First-principles data

HSE06 with spin-orbit coupling gives LiPt2S3 [P63mc] a calculated VBM–CBM gap of 2.0 eV. When ZnTe (F-43m) is measured, the density is 5.636 g/cm³ (300 K). When ZnTe (ZnS type, F-43m) is measured, the cohesive energy is 109 kcal/mol (atomization enthalpy at 298 K, thermochemical cycle). r2SCAN+rVV10 gives NaCl-type zinc telluride a volumetric mass density of 6.93 g cm⁻³, a decomposition energy ΔEd (compound minus competing phases) of 300 meV atom⁻¹, an atomisation energy per atom of 2.33 eV per atom and a D(EF) of 0.50 per eV per atom. As measured, LaAl3 (P63/mmc) has a density of 4.12 g/cm³ (X-ray density). r2SCAN+rVV10 gives lanthanum trialuminide [Pm-3m, no. 221] (spin-unpolarized) a volumetric mass density of 4.20 g cm⁻³, an atomisation energy per atom of 4.16 eV per atom and a D(EF) of 0.36 per eV per atom. DFT (r2SCAN) predicts that Be(N3)Cl [P2/c, no. 13] has a magnetization M of 0.0 μB per atom. isotropic Eliashberg theory in PBEsol predicts that YPtP [P-6m2, no. 187] has a superconducting Tc within the isotropic approximation to Eliashberg theory of 0.6 K. time-dependent r2SCAN gives Li2Mo3Ir15 [C2/m, no. 12] a main EELS peak energy (TDDFT) of 30.5 eV. DFT (r2SCAN) predicts that scandium orthoaluminate perovskite has a magnetization M of 0.0 μB per atom. r2SCAN+D4 predicts that TaO2Br [Cmcm] has a total (electronic + ionic) dielectric constant of 49. DFT (r2SCAN) gives Na2NiF6 [P321] (remark: without LO-TO splitting) a highest Γ-point phonon frequency of 673 cm^-1. r2SCAN+rVV10, for the best-conducting or the mean polarisation gives KTh2Sb4Te2 [I4/mmm, no. 139] a photon energy at which the interband ε2 reaches 1 for the best-conducting or the mean polarization of 0.53 eV and a lowest plasmon excitation energy (polarization-averaged or polarized along the best-conducting direction) of 14.56 eV. DFT (r2SCAN) gives LaPt3B [P4mm, no. 99] a volumetric mass density of 14.55 g cm⁻³, a decomposition energy ΔEd (compound minus competing phases) of -46 meV atom⁻¹, an atomisation energy per atom of 6.41 eV per atom and a D(EF) of 0.11 per eV per atom. DFT (r2SCAN) gives NaAlSiO4 [I-4, no. 82] a magnetization M of 0.0 μB per atom. r2SCAN+rVV10 gives Tl2PbHfSe4 [C2/c, no. 15] an averaged effective mass of the heavier carrier type (electron or hole) of 0.32 m_0. r2SCAN+rVV10 gives NH4CuMoS4 [I-4, no. 82] a magnetization M of 0.0 μB per atom. r2SCAN+rVV10 predicts that ordered RbBr0.5Cl2.5 [R-3m, no. 166] has an enthalpy of formation of -1.3 eV per atom. DFT (r2SCAN) gives SrMg2Hg [Cmcm, no. 63] a cell volume per atom of 28 Å^3/atom.